Simulation summary

low-density a-InGaZnO4 model with ρ = 5.53 g·cm⁻³, O atom (bonded to 1 In, 1 Ga and 1 Zn at 1.83 to 2.12 Å), defect-free, quenched sample 5
functional: HSE06 on r2SCAN geometries
remark: such values missed their lab check; a learned potential made the glass
quadrupole coupling C_Q of ¹⁷O: 5.45 MHz